First-principles data

Formula & Space group & Method & Formation energy [eV/atom] \\
\hline
KCe2Ag3S6 & C2/m & r2SCAN+rVV10 & -1.21 \\